r2SCAN+SOC gives Pt replacing Au (site 3 of 4) in tetragonal Ag₂Au₉Pd (P4/mmm, tetragonal) (1/36 substitution) (remark: doubtful: it includes the strain energy of another functional's geometry) a substitution energy E_sub of 0.16 eV.
r2SCAN+rVV10 predicts that Zn replacing Fe in tetragonal Al₂Ir₂Fe₂TiZr (P4̄m2, tetragonal) (1/8 substitution) has a substitution energy E_sub of 0.20 eV.
vdW-DF2 predicts that Te substituting for Ti in 1T-TiSe2 (P-3m1) (1 in 9) (remark: doubtful: it includes the strain energy of another functional's geometry) has a substitution energy E_sub of 4.42 eV.
DFT (LDA) predicts that Ga substituting for In in Ti2InN (P63/mmc) (1 in 8) (remark: doubtful: it includes the strain energy of another functional's geometry) has a substitution energy E_sub of -0.33 eV.
DFT (LDA) predicts that Pd substituting for Ni in Na2NiH4 (I4/mmm) (1 in 9) (remark: doubtful: it includes the strain energy of another functional's geometry) has a substitution energy E_sub of -0.30 eV.
hybrid DFT (HSE06) predicts that In replacing Ge (site 2 of 3) in orthorhombic ZnPd₃La₂Ge₄ (C222, orthorhombic) (1/12 substitution) (remark: doubtful: it includes the strain energy of another functional's geometry) has a substitution energy E_sub of 0.31 eV.
DFT (r2SCAN) gives Sc replacing Ir in tetragonal IrBa₂O₄ (I4/mmm, tetragonal) (1/5 substitution) (remark: doubtful: it includes the strain energy of another functional's geometry) a substitution energy E_sub of -8.44 eV.
DFT (r2SCAN) predicts that Se replacing S (site 2 of 3) in triclinic Pb₂STe (P1, triclinic) (1/6 substitution) has a substitution energy E_sub of -0.07 eV.
DFT (LDA) predicts that Cs replacing Rb in trigonal HfRb₂F₆ (P3̄m1, trigonal) (1/6 substitution) (remark: doubtful: it includes the strain energy of another functional's geometry) has a substitution energy E_sub of -0.04 eV.
r2SCAN-L gives Bi replacing Sb in cubic Ni₃Sb (Pm3̄n, cubic) (1/8 substitution) (remark: doubtful: it includes the strain energy of another functional's geometry) a substitution energy E_sub of 1.06 eV.
MACE-MPA-0 (machine-learned potential) gives Cl replacing P in rhombohedral Rh₄SiP (R3̄m, rhombohedral) (1/4 substitution) a substitution energy E_sub of 5.26 eV.
r2SCAN+D3(BJ) predicts that Bi replacing Nb (site 2 of 2) in hexagonal NbSe₂ (P6₃/mmc, hexagonal) (1/12 substitution) has a substitution energy E_sub of 3.65 eV.